1. SmPtGa (Pnma): isotropic Eliashberg theory in PBEsol superconducting transition temperature from isotropic Eliashberg theory 0.8 K
2. SrSc2Se4 (Fd-3m): r2SCAN meta-GGA ε_elec from r2SCAN 5.93
3. TmCuO2 (R-3m): r2SCAN meta-GGA K0 139 GPa
4. double perovskite Sr2GdRuO6, (001) facet: r2SCAN meta-GGA surface energy per unit area 1.15 J/m^2
5. La2RhBr2 (P-3m1), temperature: 300: Boltzmann equation in r2SCAN+D4 r2SCAN+vdW average phonon linewidth-to-frequency ratio at 300 K 2.8 %, ratio of coherence conductivity κc to total lattice thermal conductivity κL at 300 K (BTE with the r2SCAN functional) 5.27 %
6. beta-MgMoO4: r2SCAN meta-GGA calculated Kane energy parameter of the lowest vertical band-to-band transition 0.00 eV
7. GdCo2B2 (I4/mmm): r2SCAN meta-GGA density 8.21 g/cm^3, energy above the lowest-energy combination of other phases -65 meV per atom, E_coh 5.66 eV per atom, N(EF) 0.33 per eV per atom
8. KSn2 (P-3m1): r2SCAN meta-GGA atomic volume 36.7 Å^3/atom
9. Hf2Si (I4/mcm), (312) facet: r2SCAN meta-GGA workfunction 3.81 eV
10. ordered In0.75Al1.25O3 (Ia-3d): r2SCAN, without spin-orbit coupling, over all directions conduction-band effective mass 0.31 m_e
11. BeHCl (Immm): r2SCAN+rVV10 maximum zone-center phonon frequency without the nonanalytic correction 1767 1/cm, frequency of the most intense Raman mode in the 120–400 cm⁻¹ range 326 1/cm, Raman scattering efficiency of the strongest peak in the 120–400 cm⁻¹ range 49.1 10⁻⁹ per cm and steradian, area of the most intense Raman band in the 120–400 cm⁻¹ range as a percentage of the full-spectrum area 16 %, total Raman dS/dΩ (non-LO modes, 120–400 cm⁻¹) 59.2 10⁻⁹ per cm and steradian
12. Mg3WN4 (Pmn21): HSE06 hybrid DFT calculated smallest valence-to-conduction band separation at the same k-point 5.02 eV, calculated E_gap with SO coupling 4.83 eV, density 5.07 g/cm^3, energy above the lowest-energy combination of other phases -106 meV per atom
13. MgCdZn2Te4 (I-4), temperature: 300: derived from AMSET without the carriers' screening of phonons (r2SCAN's bands fitted to HSE06's, with spin-orbit coupling), and from the phonons' Boltzmann equation (r2SCAN) figure of merit zT at 900 K and optimal hole doping, with κl scaled from its 300 K value 0.518
14. PoO2 (Fm-3m), (211) surface: r2SCAN+rVV10 (remark: perhaps lowered by a distortion) surface energy per unit area 0.84 J/m^2
15. LiI (P63/mmc): r2SCAN+rVV10 K0 23 GPa [lab value: LiI (rocksalt, Fm-3m): bulk modulus = 17.1 GPa (293 K)]
16. NiAs2O6 (P-31m): r2SCAN+U K0 175 GPa
17. ordered CdTe0.8S0.2 (P3m1), (21-30) facet: r2SCAN+rVV10 surface energy per unit area 0.34 J/m^2
18. LaTc2Ge2 (C2/m): r2SCAN meta-GGA resistivity ρ at 300 K 92.9 uOhm cm
19. chalcopyrite CuGaSe2, (110) facet: r2SCAN meta-GGA surface energy per unit area 0.42 J/m^2
20. calcium-ferrite-type CaGa2O4 (Pnma), gap: HSE06, wavelength: 589, thickness: 500: r2SCAN with independent particles and HSE06's gap spread of the absorption onset energy E_onset between polarisations 0.33 eV, linear absorption coefficient at a wavelength of 589 nm 0.00 per μm, photovoltaic efficiency limit for an absorber thickness of 500 nm 0.0 %, ε∞ (IPA) 3.65, Abbe no. 53.3
21. chalcopyrite ZnSnP2 (I-42d): strained cells' levels (r2SCAN, without spin-orbit coupling) conduction-band deformation potential 6.2 eV
22. AgCd2InSe4 (Cm), (31-3) facet: r2SCAN+rVV10 surface energy per unit area 0.45 J/m^2
23. Cs4BaI5 (R-3m): r2SCAN meta-GGA magnetic moment 0.00 μB/atom
24. K4BeP2 (R-3m): r2SCAN+rVV10 modulus of rigidity (G) 9 GPa, Young's modulus E 23 GPa